[optB86b-vdW] Nb3Ta2Zr [P4/mmm]: formation energy = 0.03 eV/atom
[r2SCAN] Cl5NbRb2Se [I4mm], 2 GPa (remark: without LO-TO splitting): highest zone-center phonon = 353 cm-1
[r2SCAN] MoPt6Zn [P4/mmm]: volume = 15.0 Å³/atom
[r2SCAN+D3(BJ)] ordered Sn0.5Ge0.5 [F-43m], 0.5 GPa: density of states within about 0.2 eV of the Fermi level = 0.012 states/eV per atom
[PBEsol] BaRu2GeAs [I4mm]: elastic constant C33 = 76.17 GPa, elastic constant C44 = 54.82 GPa, Drude plasma energy (mean over directions) = 3.503 eV, Drude plasma energy (in the basal plane) = 3.000 eV, Drude plasma energy (along c) = 4.337 eV, resistivity times mean free path, ρλ (mean over directions) = 19.91 10⁻¹⁶ Ω m²
[HSE06+D3(BJ)] S6TiZr2 [C2/m]: bulk modulus = 47 GPa
[HSE06] As2Ba2MnO2Zn2 [I4/mmm], biaxial ε∥ = +1%, (001) plane: volume = 19.8 Å³/atom
[SCAN] AlCLi [F-43m]: volume = 9.8 Å³/atom